When FeS(001) (Pnma) (slab thickness = 8.4 Å) is calculated with WC (remark: doubtful), the E$_{vac}$ − E$_F$ is 5.1 eV.